First-principles data

crystal & space group & case & functional & remark & result \\
\hline
beta-Si3N4 & - & B_Si–Ge_Si center, charge 0, spin 1/2, about Cs symmetry & DD-PBE0 on HSE06 geometries & - & total spin-up minus spin-down population of the B atoms -0.01 electrons; total spin-up minus spin-down population of the Ge atoms -0.01 electrons; total spin-up minus spin-down population of the N atoms 1.02 electrons; total spin-up minus spin-down population of the Si atoms 0.00 electrons \\
cubic BN & - & S_N–H_i center, charge +1, spin 1/2, about Cs symmetry & HSE06 & this charge is never the stable one & total spin-up minus spin-down population of the B atoms 0.55 electrons; total spin-up minus spin-down population of the H atoms 0.14 electrons; total spin-up minus spin-down population of the N atoms 0.27 electrons; total spin-up minus spin-down population of the S atoms 0.04 electrons \\
wurtzite GaN & #186 & B_Ga–Mn_Ga center, charge +1, spin 3/2, about C1 symmetry & PBEsol on HSE06 geometries & - & total spin-up minus spin-down population of the B atoms 0.02 electrons; total spin-up minus spin-down population of the Ga atoms 0.12 electrons; total spin-up minus spin-down population of the Mn atoms 2.73 electrons; total spin-up minus spin-down population of the N atoms 0.13 electrons \\
4H-SiC & - & B_C–F_i center, 4H polytype, charge -1, spin 1/2, on the quasi-cubic site of C, about Cs symmetry & DD-PBE0 on HSE06 geometries & this charge is never the stable one & total spin-up minus spin-down population of the B atoms 0.40 electrons; total spin-up minus spin-down population of the C atoms 0.23 electrons; total spin-up minus spin-down population of the F atoms 0.10 electrons; total spin-up minus spin-down population of the Si atoms 0.26 electrons \\
sinoite (Si2N2O) & - & B_Si–N_O center, charge 0, spin 1, about C1 symmetry & r²SCAN on HSE06 geometries & - & total spin-up minus spin-down population of the B atoms -0.03 electrons; total spin-up minus spin-down population of the N atoms 1.98 electrons; total spin-up minus spin-down population of the O atoms 0.03 electrons; total spin-up minus spin-down population of the Si atoms 0.02 electrons \\